Computed values

Compound; System; Functional; Remark; Result
OH-terminated β-Ga2O3(010) with 5.8 terminal and 5.8 bridging hydroxyls per nm²; "C atom (in C4H12N2Sn; bonded to 3 H and N; one of 4 alike) of the adsorbed product of the step O-H* + O-Sn(NMe2)3* → (O)2Sn(NMe2)2* + HNMe2 (earlier: Sn(NMe2)4 binds at O-H and loses NMe2 as HNMe2), adsorbate coverage of 0.73 per nm²"; r2SCAN ΔSCF on r2SCAN+rVV10 geometries; "its lab check passed, but had no case like this; the product may have lower forms"; BE(C 1s) relative to E_vac of the surface prior to adsorption (single-line experimental calibration) 289.97 eV
a-HfO2 functionalized with OH at 6.7 groups/nm²; "C atom (in a molecule with no bond to the surface; bonded to H and 2 C; one of 2 alike) of intact adsorbed thiophene, adsorbate coverage of 0.84 per nm²"; r2SCAN ΔSCF on r2SCAN+rVV10 geometries; "its lab check passed, but had no case like this; one small patch, and a learned potential made the glass"; BE(C 1s) relative to E_vac of the surface prior to adsorption (single-line experimental calibration) 289.45 eV
adsorbate-free Mo (110) facet; C atom (bonded to 2 H, C and Si) of intact adsorbed Si(nPr)(OMe)3, adsorbate coverage of 0.65 per nm²; r2SCAN ΔSCF on r2SCAN+rVV10 geometries; "its lab check passed, but had no case like this; at best metastable, as a reacted form is lower; the hole is probably overscreened in this small cell; a charge-transfer final state, so the main line may lie higher"; C 1s binding energy (referenced to the Fermi level, calibrated to one measured line) 285.98 eV
SiO2(101) (α-cristobalite, 4.9 Cl nm⁻²); "C atom (in C2H6Al; bonded to 3 H and Al; one of 2 alike) of reacted AlMe3 (split into C2H6AlCl (with Cl from the slab, with no bond to the surface) and CH3 (on Si)), adsorbate coverage of 0.61 per nm²"; PBEsol ΔSCF on r2SCAN+rVV10 geometries; "its lab check passed, but had no case like this; other products may be lower"; BE(C 1s) relative to E_vac of the surface prior to adsorption (single-line experimental calibration) 289.08 eV
bare AlN (10-10) substrate; "C atom (bonded to 2 H, C and Al; one of 2 alike) of intact adsorbed AlEt3, adsorbate coverage of 1.08 per nm²"; PBEsol ΔSCF on r2SCAN+rVV10 geometries; "its lab check passed, but had no case like this; partly dissociated, with a bond stretched by over 18%; at best metastable, as a reacted form is lower"; BE(C 1s) relative to E_vac of the surface prior to adsorption (single-line experimental calibration) 288.69 eV
clean (10-10) surface of wurtzite ZnO; "C atom (in C2H3O2; bonded to 2 O and C) of reacted acetic acid (split into C2H3O2 (on Zn) and H (on O)), adsorbate coverage of 0.75 per nm²"; r2SCAN ΔSCF on r2SCAN+rVV10 geometries; "other products may be lower; less sure, as electrons probably drifted into a level that the hole pulls down"; BE(C 1s) relative to E_vac of the surface prior to adsorption (single-line experimental calibration) 293.57 eV
β-Si3N4 (0001) with surface densities of 6.0 nm⁻² for NH2 and 6.0 nm⁻² for NH; "C atom (in C8H20N3W; bonded to N and 3 C; one of 2 alike) of the adsorbed product of the step N-W(NtBu)2(NMe2)* + NH3 → N-W(NtBu)2(NH2)* + HNMe2 (earlier: W(NtBu)2(NMe2)2 binds at N-H and loses NMe2 as HNMe2), adsorbate coverage of 0.67 per nm²"; PBEsol ΔSCF on r2SCAN+rVV10 geometries; "its lab check passed, but had no case like this; the product may have lower forms"; BE(C 1s) relative to E_vac of the surface prior to adsorption (single-line experimental calibration) 290.24 eV
adsorbate-free W (110) facet; C atom (bonded to 3 H and Al, and to W of the surface) of intact adsorbed AlMe2(OiPr), adsorbate coverage of 0.88 per nm²; PBEsol ΔSCF on r2SCAN+rVV10 geometries; "its lab check passed, but had no case like this; at best metastable, as a reacted form is lower"; C 1s binding energy (referenced to the Fermi level, calibrated to one measured line) 283.54 eV
zinc-blende ZnS(110), with one H2S for each top Zn, a third of them split into SH and H; "C atom (in C6H7N; bonded to 2 C and N) of reacted aniline (bonded to the surface, from which H2S came loose), coverage 0.82 per nm²"; r2SCAN ΔSCF on r2SCAN+rVV10 geometries; "its lab check passed, but had no case like this; the surface is metastable, as it has a lower form; other products may be lower"; BE(C 1s) relative to E_vac of the surface prior to adsorption (single-line experimental calibration) 290.61 eV
clean amorphous Al2O3 surface; "C atom (bonded to 3 H and N; one of 2 alike) of intact adsorbed HNMe2, adsorbate coverage of 0.90 per nm²"; HSE06 ΔSCF on r2SCAN+rVV10 geometries; one small patch, and a learned potential made the glass; BE(C 1s) relative to E_vac of the surface prior to adsorption (single-line experimental calibration) 292.35 eV
adsorbate-free Al (111) facet; "C atom (in C5H7O2; bonded to O and 2 C; one of 2 alike) of the adsorbed product of the step Cu(acac)2 → Cu(acac)* + acac*, adsorbate coverage of 0.91 per nm²"; r2SCAN ΔSCF on r2SCAN+rVV10 geometries; "its lab check passed, but had no case like this; the product may have lower forms"; C 1s binding energy (referenced to the Fermi level, calibrated to one measured line) 285.74 eV
hydroxylated monoclinic ZrO2(-111) surface (4.5 bridging OH/nm²); C atom (bonded to 2 H, C and Al, and to Zr of the surface) of intact adsorbed AlEt3, adsorbate coverage of 0.75 per nm²; PBEsol ΔSCF on r2SCAN+rVV10 geometries; "its lab check passed, but had no case like this; a bond of the surface opens"; BE(C 1s) relative to E_vac of the surface prior to adsorption (single-line experimental calibration) 288.22 eV
distorted, bare (100) slab of cubic TaN; "C atom (in C12H30N4W; bonded to N and 3 C; one of 2 alike) of reacted W(NtBu)2(NMe2)2 (split into C10H24N3W (on N and Ta) and C2H6N (on Ta)), adsorbate coverage of 0.65 per nm²"; r2SCAN ΔSCF on r2SCAN+rVV10 geometries; "its lab check passed, but had no case like this; the thin slab distorts; the surface is metastable, as it has a lower form; the slab is probably too thin, so it may be 0.4 eV off; other products may be lower; the hole is probably overscreened in this small cell"; C 1s binding energy (referenced to the Fermi level, calibrated to one measured line) 286.69 eV
bare (100)-oriented germanium surface with asymmetric dimers in a primitive (2×2) pattern; C atom (bonded to H, O and 2 C) of intact adsorbed AlMe2(OiPr), adsorbate coverage of 0.78 per nm²; r2SCAN ΔSCF on r2SCAN+rVV10 geometries; its lab check passed, but had no case like this; BE(C 1s) relative to E_vac of the surface prior to adsorption (single-line experimental calibration) 291.26 eV